First-principles data

According to DFT-HSE06, the V$_\text{Ta}^{0}$ defect in Ta$_{2}$Mo$_{2}$C$_{3}$ in #2 (28-atom supercell, referenced to the pure elements) (remark: doubtful: it includes the strain energy of another functional's geometry) has a defect formation energy of 4.00 eV. According to PET-OMat-S (machine-learned potential), a neutral N-on-Al antisite (next to 4 C) in AlNbCN in P3m1 (36-atom cell, from the pure elements) has a defect formation energy of 4.81 eV. At the DFT-HSE06 level, the V$_\text{Sc}^{0}$ defect (site 2 of 3) in Sc$_{5}$Sb$_{4}$Bi in #71 (30-atom supercell, referenced to the pure elements) (remark: doubtful: it includes the strain energy of another functional's geometry) shows a defect formation energy of 4.28 eV. According to SevenNet-l3i5 (machine-learned potential), a neutral Ca-on-Ba antisite (site 2 of 2) in Ba3CaTe4 in Cmmm (32-atom cell, from the pure elements) has a defect formation energy of 0.33 eV. At the r2SCAN+rVV10 level, a neutral Ni vacancy in Fe6NiGaN2 in Fm-3m (40-atom cell, from the pure elements) shows a defect formation energy of 1.12 eV. At the DFT (LDA) level, the H$_\text{i}^{0}$ defect in In$_{2}$GaAl$_{3}$As$_{6}$ in #157 (36-atom supercell, referenced to the pure elements) (remark: doubtful: it includes the strain energy of another functional's geometry) shows a defect formation energy of 1.37 eV. According to SevenNet-0 (machine-learned potential), a neutral Ir-on-Al antisite (site 1 of 2) in ZrTiFe2Ir2Al2 in P-4m2 (32-atom cell, from the pure elements) has a defect formation energy of 1.19 eV. According to MACE-MPA-0 (machine-learned potential), a neutral Au vacancy in FeRh4AuGa2 in P4/mmm (32-atom cell, from the pure elements) has a defect formation energy of 0.77 eV. At the r2SCAN+rVV10 level, the V$_\text{Pt}^{0}$ defect (site 3 of 4) in Ta$_{2}$Pt$_{9}$Ni in #123 (24-atom supercell, referenced to the pure elements) (remark: doubtful: it includes the strain energy of another functional's geometry) shows a defect formation energy of 2.12 eV. According to OFR2, the V$_\text{Rh}^{0}$ defect in ZrRhAl$_{5}$ in #123 (28-atom supercell, referenced to the pure elements) (remark: doubtful: it includes the strain energy of another functional's geometry) has a defect formation energy of 3.43 eV. According to PET-OMat-S+D3(BJ) (machine-learned potential), the V$_\text{H}^{0}$ defect in KSrRhH$_{6}$ in #216 (36-atom supercell, referenced to the pure elements) has a defect formation energy of 1.50 eV. According to r2SCAN+rVV10, the V$_\text{Ti}^{0}$ defect (15-fold site) in Ti$_{4}$N in #65 (30-atom supercell, Ti-rich conditions) has a defect formation energy of 4.25 eV. According to r2SCAN+SOC, the V$_\text{Pd}^{0}$ defect (site 5 of 5) in HfPd$_{14}$Ag in #123 (32-atom supercell, referenced to the pure elements) (remark: doubtful: it includes the strain energy of another functional's geometry) has a defect formation energy of 1.39 eV. At the SevenNet-l3i5 (machine-learned potential) level, the Ti$_\text{i}^{0}$ defect in Ti$_{6}$Sn$_{2}$O in #225 (36-atom supercell, referenced to the pure elements) shows a defect formation energy of 3.76 eV. According to DFT-PBEsol, a neutral Te vacancy in Hg4SSeTe2 in I-42m (32-atom cell, from the pure elements) has a defect formation energy of 2.32 eV. At the optPBE-vdW level, the H$_\text{i}^{0}$ defect in K$_{2}$MgCoH$_{6}$ in #147 (30-atom supercell, referenced to the pure elements) (remark: doubtful: it includes the strain energy of another functional's geometry) shows a defect formation energy of -0.23 eV. According to DFT-PBEsol, a neutral Si-on-Ni antisite (site 2 of 5) in CoNi5Si6 in Pmm2 (48-atom cell, from the pure elements) has a defect formation energy of 3.08 eV. At the DFT-PBEsol level, a neutral Cu-on-Ni antisite in Ni2Cu13 in P-1 (30-atom cell, Cu-rich) shows a defect formation energy of -0.01 eV. According to DFT-r2SCAN, the In$_\text{Ga}^{0}$ defect (site 2 of 2) in In$_{2}$Ga$_{3}$AlAs$_{6}$ in #25 (48-atom supercell, referenced to the pure elements) has a defect formation energy of 0.19 eV. At the DFT-r2SCAN level, the Zn$_\text{i}^{0}$ defect in Rb$_{2}$CaZn$_{2}$Se$_{4}$ in #12 (36-atom supercell, referenced to the pure elements) shows a defect formation energy of 2.09 eV. According to DFT-PBEsol, the Mg$_\text{Ca}^{0}$ defect (site 2 of 2) in Ca$_{4}$MgSe$_{5}$ in #166 (30-atom supercell, referenced to the pure elements) has a defect formation energy of 1.73 eV. At the MACE-MPA-0+D3(BJ) (machine-learned potential) level, a neutral Zn interstitial in Zn4SSe3 in P-43m (32-atom cell, from the pure elements) shows a defect formation energy of 1.91 eV. According to vdW-DF3-opt2, the Ta$_\text{Nb}^{0}$ defect in TaNbW$_{6}$ in #65 (32-atom supercell, referenced to the pure elements) (remark: doubtful: it includes the strain energy of another functional's geometry) has a defect formation energy of -0.11 eV. According to r2SCAN+D3(BJ)-ATM, a neutral Ge vacancy (5-fold site) in Sr2Au4ZnGe3 in P-4m2 (30-atom cell, from the pure elements) (remark: doubtful: it includes the strain energy of another functional's geometry) has a defect formation energy of 1.15 eV.